Compound  Space group  System  Functional  Result
NiCuAl2  No. 123  (1 1 0) facet, film 4.1 angstroms in thickness  DFT-PBEsol  electron work function 4.76 eV
SnGe2Si3N8  No. 12  -  HSEsol  calculated maximum bandgap in the neighbourhood of the Fermi energy 2.448 eV; calculated gap between the highest occupied and lowest unoccupied levels 2.448 eV